Simulation summary

crystal	symmetry	theory	photon energy at which the direct absorption coefficient reaches 1 μm⁻¹ [eV]	calculated energy difference ΔE (absorption onset minus band gap) [eV]	photon energy at which the direct absorption coefficient reaches 10 μm⁻¹ [eV]	direct-transition absorption coefficient α(589 nm) [per μm]	theoretical maximum power conversion efficiency of a 0.5 μm thick solar cell from direct absorption [%]
fergusonite YbTaO4	C2/c	r2SCAN shifted to the HSE06 gap	4.70	0.07	4.78	0.00	0.0
hexagonal CsGaGeO4	P63	r2SCAN shifted to the HSE06 gap	5.67	0.49	6.09	0.00	0.0